- gas-phase reaction AlH(CH3)Br → AlH(CH3) + Br: ωB97M-V//PBE0-D3(BJ) (remark: not checked against measurements) reaction enthalpy at 298 K 438.5 kJ/mol
- the gas-phase reaction Si3H8 → SiH3SiHSiH3 + H: r2SCAN-D4//PBE0-D3(BJ) (remark: not checked against measurements) reaction enthalpy at 298 K 343.6 kJ/mol
- gas-phase reaction Al(CH3CH(CH2)CH3)2F → AlF + CH3CH(CH3)CH2CH2CH(CH3)CH3: r2SCAN-D4//PBE0-D3(BJ) (remark: not checked against measurements) reaction enthalpy at 298 K 102.2 kJ/mol
- the gas-phase ligand exchange WF6 + Si2H6 → WHF5 + SiH3SiH2F: r2SCAN-D4//ωB97X-D3(BJ) (remark: not checked against measurements) reaction enthalpy at 298 K 70.0 kJ/mol
- gas-phase reaction cyclo[C(CH2CH3)(SiI3)CHCHCHCH] → cyclo[C(CHCH3)CHCHCHCH] + SiHI3: optB88-vdW//PBE0-D3(BJ) (remark: not checked against measurements) reaction enthalpy at 298 K 105.3 kJ/mol
- gas-phase reaction SbH2(NEtMe) → SbH3 + MeN=CHMe: CCSD(T)//PBE0-D3(BJ) (remark: not checked against measurements) reaction enthalpy at 298 K 52.1 kJ/mol
- gas-phase reaction GeEt4 + H2S → GeEt3(SH) + C2H6: CCSD(T)//PBE0-D3(BJ) (remark: not checked against measurements) reaction enthalpy at 298 K -70.7 kJ/mol
- gas-phase HCl activation by IrCl(CO)₂ through oxidative addition to yield IrHCl₂(CO)₂: CCSD(T)//ωB97X-D3(BJ) (remark: the same calculation in ωB97M-V missed its lab check on transition metals' reaction enthalpies) reaction enthalpy at 298 K -87.6 kJ/mol
- the gas-phase reaction cyclo[C(CH(CH3)2)CH2CH2C(CH3)CHCH] → cyclo[C(CH3)CH2CH2C(CHCH3)CHCH] + CH3: RPBE//PBE0-D3(BJ) reaction enthalpy at 298 K 223.1 kJ/mol
- gas-phase abstraction Cu(iPr-amd) + H → Cu(CH3CH(CH3)NC(CH3)NC(CH3)CH3) + H2, iPr-amd: N,N'-diisopropylacetamidinate: PBE0-D3(BJ)//ωB97X-D3(BJ) (remark: the same calculation in ωB97M-V missed its lab check on transition metals' reaction enthalpies) reaction enthalpy at 298 K -98.8 kJ/mol
- the gas-phase ligand exchange TaCl5 + Al(C2H5)3 → Ta(C2H5)Cl4 + Al(C2H5)2Cl: PW6B95-D3(BJ)//ωB97X-D3(BJ) (remark: not checked against measurements) reaction enthalpy at 298 K -55.2 kJ/mol
- gas-phase ligand substitution of the iridium acetylacetonate complex Ir(acac)(CO)₂ with SiH₂Cl₂ yielding IrCl(CO)₂ and SiH₂ClOC(CH₃)(CHC(CH₃)(O)), acac: acetylacetonate: PW6B95-D3(BJ)//ωB97X-D3(BJ) (remark: not checked against measurements) reaction enthalpy at 298 K 94.6 kJ/mol
- gas-phase ligand exchange Rh(C2H4)2Cp + AlCl3 → Rh(C2H4)2Cl + AlCpCl2: r2SCAN-D4//ωB97X-D3(BJ) (remark: not checked against measurements) reaction enthalpy at 298 K 137.5 kJ/mol
- gas-phase reaction (CH3)3CNH2 → CH3C(CH2)CH3 + NH3: CCSD(T)//PBE0-D3(BJ) (remark: not checked against measurements) reaction enthalpy at 298 K 59.6 kJ/mol
- gas-phase reaction In(iPr)Cl2 → InHCl2 + propene: ωB97M-V//PBE0-D3(BJ) (remark: not checked against measurements) reaction enthalpy at 298 K 95.2 kJ/mol, Gibbs energy of reaction at 298 K and 1 bar 47 kJ/mol, Gibbs energy of reaction at 500 K and 1 bar 12 kJ/mol, Gibbs energy of reaction at 700 K and 1 bar -23 kJ/mol
- gas-phase reaction AlCl2(NHMe) → AlHCl2 + HN=CH2: PBE0-D3(BJ) (remark: not checked against measurements) reaction enthalpy at 298 K 208.8 kJ/mol, reaction entropy at 298 K and 1 bar 155 J/(mol K)